Simulation summary

* Ti adatom on the Si-terminated C54 TiSi₂(011) surface, top atoms shifted to the lowest form found in the cut's own cell, with a the shortest axis and c the longest: PBEsol + transition-state theory with r2SCAN vibrations (remark: the same calculation in r2SCAN missed its lab check on pure metals' adatoms; its lowest form is Si vacancy plus Si adatom plus Ti adatom; a lower path may exist; a lower form of the defect may exist; this form of the face wouldn't be stable in equilibrium) log10 of the defect diffusivity perpendicular to [1̄00] in cm²/s at 300 °C -14.0, log10 of the surface diffusion coefficient for mass transport times layer thickness, δD_s in cm³/s, at 100 °C across [1̄00] for the stoichiometric crystal -33.7, log10 of the surface diffusion coefficient for mass transport times layer thickness, δD_s in cm³/s, at 300 °C across [1̄00] for the stoichiometric crystal -25.3, log10 of the surface diffusion coefficient for mass transport times layer thickness, δD_s in cm³/s, at 400 °C across [1̄00] for the stoichiometric crystal -23.0
* the Si vacancy on Pd-terminated Fe2P-type Pd2Si(11-20), ideal cut, lowest-energy termination: r2SCAN + transition-state theory with r2SCAN vibrations (remark: this method missed its lab check on pure metals' adatoms; its lowest form is Pd vacancy plus Pd on Si's site; the vibrations may not be converged with the k-points; a lower path may exist; this ideal face wouldn't be stable in equilibrium; the crystal distorts easily, so it may depend on the cell; may be far off, as the crystal is nearly unstable) log10 of the defect diffusivity perpendicular to [001] in cm²/s at 300 °C -11.3, log10 of the surface diffusion coefficient for mass transport times layer thickness, δD_s in cm³/s, at 100 °C across [001] for the stoichiometric crystal -40.2, log10 of the surface diffusion coefficient for mass transport times layer thickness, δD_s in cm³/s, at 300 °C across [001] for the stoichiometric crystal -30.5, log10 of the surface diffusion coefficient for mass transport times layer thickness, δD_s in cm³/s, at 400 °C across [001] for the stoichiometric crystal -27.7
* Mo-site vacancy on the Si-terminated (101) surface of C11b MoSi₂, ideal cut, lowest-energy termination: r2SCAN + transition-state theory with r2SCAN vibrations (remark: this method missed its lab check on pure metals' adatoms; its lowest form is Si vacancy plus Si on Mo's site; a lower path may exist; may depend on the cell's size; may not be converged with the cell's size; uses lower magnetic states in which it wasn't relaxed; this ideal face wouldn't be stable in equilibrium; an unusually large prefactor, for which the harmonic approximation is untested) log10 of the defect diffusivity perpendicular to [010] in cm²/s at 300 °C -34.3, log10 of the surface diffusion coefficient for mass transport times layer thickness, δD_s in cm³/s, at 100 °C across [010] for the stoichiometric crystal -67.9, log10 of the surface diffusion coefficient for mass transport times layer thickness, δD_s in cm³/s, at 300 °C across [010] for the stoichiometric crystal -46.4, log10 of the surface diffusion coefficient for mass transport times layer thickness, δD_s in cm³/s, at 400 °C across [010] for the stoichiometric crystal -40.5
* orthorhombic dinickel silicide in Pnma, No. 62, interstitial Ni: r2SCAN + transition-state theory with r2SCAN vibrations (remark: this method missed its lab check on diffusion in compounds) log10(D_defect,b / cm² s⁻¹) at 300 °C -4.7